Calculated properties

- a-InGaZnO (In:Ga:Zn = 2:1:2), In atom (bonded to 5 O and 1 H; to 6 O without the defect; 2.22 Å from the defect) at an O vacancy holding one H (charge -1; as H on metal; the missing O was bonded to 1 In, 1 Ga and 1 Zn; nearest metals Ga at 1.9 Å, Zn at 1.9 Å, In at 2.2 Å, In at 3.5 Å and Ga at 3.5 Å): HSE06 on r2SCAN geometries (remark: such values missed their lab check, which had only other elements; a learned potential made the glass; it may ionize in a larger cell; metals trap two of the electrons, and in HSE06 such forms are almost never as stable as charge +1) quadrupole coupling C_Q of ¹¹⁵In -269 MHz
- a-InGaZnO (In:Ga:Zn = 1:3:2), In atom (with a share of the trapped electrons; neighbours O at 2.14, 2.20 and 2.23 Å; nearest metal Ga at 2.60 Å; 2.33 Å from the defect) at an O vacancy holding one H (charge -1; as H on metal; the missing O was bonded to 1 In, 1 Ga and 1 Zn; nearest metals Zn at 1.8 Å, In at 2.3 Å, Ga at 2.8 Å, Zn at 3.2 Å and Ga at 3.5 Å): r2SCAN meta-GGA (remark: such values missed their lab check, which had only other elements; a learned potential made the glass; metals trap two of the electrons, and in HSE06 such forms are almost never as stable as charge +1; includes a lasting rearrangement of the glass) quadrupole coupling C_Q of ¹¹⁵In -472 MHz, field-gradient asymmetry η 0.03
- a-InGaO (In:Ga = 3:1), In atom (bonded to 6 O at 2.09 to 2.25 Å), pristine structure from quench run 4: r2SCAN meta-GGA (remark: such values missed their lab check, which had only other elements; a learned potential made the glass) quadrupole coupling C_Q of ¹¹⁵In 131 MHz, field-gradient asymmetry η 0.87
- amorphous In-Ga-Zn oxide (In:Ga:Zn = 4:1:1), In atom (bonded to 5 O; 2.59 Å from the defect) at interstitial H (charge -1; as a hydroxyl; nearest metals Ga at 2.4 Å, In at 2.6 Å, In at 2.7 Å, In at 2.8 Å and In at 3.2 Å): LAK on r2SCAN geometries (remark: such values missed their lab check, which had only other elements; a learned potential made the glass; metals trap two of the electrons, and in HSE06 such forms are almost never as stable as charge +1; includes a lasting rearrangement of the glass) quadrupole coupling C_Q of ¹¹⁵In 280 MHz
- a-InGaZnO₄ (cooling rate 3 K/ps), In atom (bonded to 5 O; 2.86 Å from the defect) at interstitial H (charge -1; as H on metal; nearest metals Zn at 1.6 Å, Zn at 1.7 Å, Ga at 2.7 Å, In at 2.9 Å and In at 3.3 Å): r2SCAN meta-GGA (remark: such values missed their lab check, which had only other elements; a learned potential made the glass; usually not the lowest form at this charge) quadrupole coupling C_Q of ¹¹⁵In 305 MHz, field-gradient asymmetry η 0.76
- a-InGaZnO (In:Ga:Zn = 3:1:1), In atom (bonded to 6 O; 3.11 Å from the defect) at interstitial H (charge -1; as a hydroxyl; nearest metals In at 2.5 Å, Zn at 2.7 Å, In at 2.7 Å, In at 2.8 Å and Zn at 3.1 Å): r2SCAN meta-GGA (remark: such values missed their lab check, which had only other elements; a learned potential made the glass; it may ionize in a larger cell; metals trap two of the electrons, and in HSE06 such forms are almost never as stable as charge +1) quadrupole coupling C_Q of ¹¹⁵In -109 MHz, field-gradient asymmetry η 0.89
- a-InZnO (In:Zn = 1:1), In atom (bonded to 6 O at 2.11 to 2.54 Å), pristine structure from quench run 1: HSE06 on r2SCAN geometries (remark: such values missed their lab check, which had only other elements; a learned potential made the glass) quadrupole coupling C_Q of ¹¹⁵In 262 MHz
- a-InGaZnO (In:Ga:Zn = 2:2:1), In atom (with a share of the trapped electrons; neighbours O at 2.11, 2.14 and 2.15 Å; nearest metal Zn at 2.52 Å; 3.75 Å from the defect) at interstitial H (charge -1; as a hydroxyl; nearest metals Ga at 2.7 Å, Zn at 2.7 Å, In at 2.9 Å, In at 2.9 Å and In at 3.1 Å): LAK on r2SCAN geometries (remark: such values missed their lab check, which had only other elements; a learned potential made the glass; metals trap two of the electrons, and in HSE06 such forms are almost never as stable as charge +1) quadrupole coupling C_Q of ¹¹⁵In 308 MHz, field-gradient asymmetry η 0.53
- a-InGaZnO (In:Ga:Zn = 3:1:2), In atom (neighbours O at 2.07, 2.08, 2.16, 2.41 and 2.61 Å; H at 1.92 Å; nearest metal Zn at 3.24 Å; 1.92 Å from the defect) at an O vacancy holding one H (charge +1; as H on metal; the missing O was bonded to 3 In; nearest metals In at 2.0 Å, In at 2.0 Å, In at 2.2 Å, Ga at 3.5 Å and Zn at 3.7 Å): LAK on r2SCAN geometries (remark: such values missed their lab check, which had only other elements; a learned potential made the glass; the sign means little, as η is near 1) quadrupole coupling C_Q of ¹¹⁵In -136 MHz, field-gradient asymmetry η 0.90
- a-InZnO (In:Zn = 1:3), In atom (bonded to 6 O at 2.08 to 2.41 Å), pristine structure from quench run 4: r2SCAN with semicore states (remark: such values missed their lab check, which had only other elements; a learned potential made the glass) quadrupole coupling C_Q of ¹¹⁵In 117 MHz
- a-InGaO (In:Ga = 1:1), In atom (bonded to 6 O; 3.98 Å from the defect) at interstitial H (charge +1; as a hydroxyl; nearest metals Ga at 2.5 Å, Ga at 2.7 Å, In at 2.7 Å, In at 2.7 Å and Ga at 2.8 Å): LAK on r2SCAN geometries (remark: such values missed their lab check, which had only other elements; a learned potential made the glass) quadrupole coupling C_Q of ¹¹⁵In 198 MHz
- a-InZnO (In:Zn = 2:1), In atom (bonded to 5 O; 3.62 Å from the defect) at an O vacancy holding one H (charge +1; as H on metal; the missing O was bonded to 3 In; nearest metals In at 2.0 Å, In at 2.1 Å, In at 2.8 Å, In at 3.3 Å and In at 3.7 Å): LAK on r2SCAN geometries (remark: such values missed their lab check, which had only other elements; a learned potential made the glass) quadrupole coupling C_Q of ¹¹⁵In 246 MHz
- a-InGaZnO (In:Ga:Zn = 2:1:3), In atom (with a share of the trapped electrons; neighbours O at 2.08, 2.09, 2.34 and 2.46 Å; nearest metal Ga at 2.62 Å; 2.65 Å from the defect) at interstitial H (charge -1; as a hydroxyl; nearest metals Zn at 2.4 Å, Zn at 2.5 Å, In at 2.6 Å, In at 2.6 Å and In at 2.7 Å): HSE06 on r2SCAN geometries (remark: such values missed their lab check, which had only other elements; a learned potential made the glass; metals trap two of the electrons, and in HSE06 such forms are almost never as stable as charge +1; includes a lasting rearrangement of the glass; the sign means little, as η is near 1) quadrupole coupling C_Q of ¹¹⁵In 302 MHz, field-gradient asymmetry η 0.91
- a-InGaZnO (In:Ga:Zn = 5:1:6), In atom (bonded to 6 O at 2.08 to 2.33 Å) (the lower in coupling of 2 such), pristine structure from quench run 3: LAK on r2SCAN geometries (remark: such values missed their lab check, which had only other elements; a learned potential made the glass) quadrupole coupling C_Q of ¹¹⁵In -237 MHz
- a-InGaZnO (In:Ga:Zn = 10:1:1), In atom (bonded to 6 O at 2.08 to 2.30 Å), pristine structure from quench run 4: HSE06 on r2SCAN geometries (remark: such values missed their lab check, which had only other elements; a learned potential made the glass; the sign means little, as η is near 1) quadrupole coupling C_Q of ¹¹⁵In 140 MHz
- amorphous In-Ga-Zn oxide (In:Ga:Zn = 2:1:1), In atom (bonded to 6 O at 2.05 to 2.49 Å), defect-free, quenched sample 2: r2SCAN meta-GGA (remark: such values missed their lab check, which had only other elements; a learned potential made the glass) quadrupole coupling C_Q of ¹¹⁵In -112 MHz, field-gradient asymmetry η 0.85
- a-InGaZnO (In:Ga:Zn = 4:2:3), In atom (bonded to 5 O at 2.04 to 2.20 Å), pristine structure from quench run 1: LAK on r2SCAN geometries (remark: such values missed their lab check, which had only other elements; a learned potential made the glass) quadrupole coupling C_Q of ¹¹⁵In -129 MHz
- amorphous In-Ga-Zn oxide (In:Ga:Zn = 1:2:1), In atom (bonded to 5 O; 3.06 Å from the defect) at an O vacancy (charge 0; the missing O was bonded to 1 In and 2 Ga; nearest metals In at 1.6 Å, Ga at 1.7 Å, Ga at 2.9 Å, In at 3.1 Å and Zn at 3.4 Å): HSE06 on r2SCAN geometries (remark: such values missed their lab check, which had only other elements; a learned potential made the glass; includes a lasting rearrangement of the glass) quadrupole coupling C_Q of ¹¹⁵In 211 MHz
- non-crystalline In₂O₃, In atom (bonded to 5 O; 3.89 Å from the defect) at interstitial H (charge +1; as a hydroxyl; nearest metals In at 2.7 Å, In at 2.7 Å, In at 2.7 Å, In at 2.8 Å and In at 2.9 Å): HSE06 on r2SCAN geometries (remark: such values missed their lab check, which had only other elements; a learned potential made the glass) quadrupole coupling C_Q of ¹¹⁵In 141 MHz